First-principles data

| Crystal | Symmetry | Case | Functional | Remark | Result |
|---|---|---|---|---|---|
| h-BN | No. 194 | C$_{B}$–Si$_{B}$ complex, at the measured lattice, charge +1, spin 1/2, about C1 symmetry, nucleus: N with 2 B at 1.43 to 1.44 Å and 1 Si at 1.68 Å, 1.68 Å from the atom with the most spin | DD-PBE0 on HSE06 geometries | - | isotropic hyperfine parameter A$_{iso}$ of ¹⁴N 18.1 MHz; ¹⁴N anisotropic hyperfine constant b (A∥ = a + 2b) 3.86 MHz; ¹⁴N quadrupole coupling constant e²qQ/h -1.30 MHz; Voronoi atomic spin population ρ 0.069 electrons |
| GaN (gallium nitride) | - | Sc$_{Ga}$–F$_{i}$ complex, charge 0, spin 1/2, about Cs symmetry, nucleus: N with 3 Ga at 1.89 to 1.95 Å and 1 F at 2.17 Å, with the most spin | HSE06 hybrid DFT | this charge is never the stable one | isotropic hyperfine parameter A$_{iso}$ of ¹⁴N 32.9 MHz; ¹⁴N anisotropic hyperfine constant b (A∥ = a + 2b) 39.0 MHz; ¹⁴N quadrupole coupling constant e²qQ/h 4.00 MHz; quadrupolar asymmetry parameter η$_{Q}$ 0.00; Voronoi atomic spin population ρ 0.809 electrons; N$_{s}$↑ − N$_{s}$↓ in the atom's PAW sphere 0.022 electrons |
| AlN (aluminum nitride) | - | Be$_{Al}$–Ge$_{Al}$ complex, charge +1, spin 1/2, about C1 symmetry, nucleus: N with 4 Al at 1.89 to 1.90 Å, 2.88 Å from the atom with the most spin | PBEsol on HSE06 geometries | - | isotropic hyperfine parameter A$_{iso}$ of ¹⁴N 2.50 MHz; ¹⁴N anisotropic hyperfine constant b (A∥ = a + 2b) 3.00 MHz; ¹⁴N quadrupole coupling constant e²qQ/h 0.30 MHz; Voronoi atomic spin population ρ 0.057 electrons |
| beta-Si$_{3}$N$_{4}$ | - | Ag$_{Si}$ center, charge -2, spin 1/2, about Cs symmetry, nucleus: N with 2 Si at 1.65 Å and 1 Ag at 2.05 Å, 2.05 Å from the atom with the most spin | PBEsol on HSE06 geometries | - | isotropic hyperfine parameter A$_{iso}$ of ¹⁴N 16.6 MHz; ¹⁴N anisotropic hyperfine constant b (A∥ = a + 2b) 4.95 MHz; ¹⁴N quadrupole coupling constant e²qQ/h -1.86 MHz; Voronoi atomic spin population ρ 0.105 electrons |